Simulation summary

crystal & symmetry & case & theory & result \\
\hline
Ba$_{2}$CaTaS$_{6}$ & C2/m & - & SevenNet-0 (machine-learned potential) & average volume per atom 26.5 Å^3/atom \\
SrCaIrPtSn$_{4}$ & Amm2 & ε$_{biax}$ = -0.5% in the (001) plane & HISS & calculated VBM–CBM gap 0.00 eV \\
RuInO$_{4}$ & P2$_{1}$/c & ε$_{biax}$ = +3% in the (001) plane & mBEEF & magnetization M 0.49 μB/atom \\
EuPt & P6$_{3}$/mmc & - & PBEsol & longitudinal wave speed c$_{L}$ in a polycrystal 3.196 km s⁻¹; shear sound speed (polycrystalline) 1.584 km s⁻¹; Debye characteristic temperature from elastic data 182.0 K \\
Al$_{3}$S$_{4}$ & Cmmm & - & SCAN & density of states N(E) averaged over approximately E$_{F}$ ± 0.2 eV 0.131 states/eV per atom \\
C$_{4}$H$_{14}$Cl$_{2}$CoN$_{2}$O$_{6}$ & P2$_{1}$/c & - & PBEsol+DMFT & maximum long-time d-shell magnetic moment in the paramagnetic phase 2.867 Bohr magnetons; highest instantaneous on-site magnetic moment of the d electrons 2.890 Bohr magnetons \\
PuS (plutonium monosulfide) & P6$_{3}$/mmc & initial structure: wurtzite & LDA & density of states N(E) averaged over approximately E$_{F}$ ± 0.2 eV 3.279 states/eV per atom; mean Fermi velocity ⟨v$_{F}$⟩ 0.729 10⁵ m/s; spin polarization ratio near the Fermi energy 89.41 %; largest local spin magnetic moment μ$_{spin}$ 5.350 Bohr magnetons \\
FeGaO$_{4}$ & I4$_{1}$md & ε$_{biax}$ = -1.6% in the (001) plane & HSE06 & magnetization M 0.00 μB/atom \\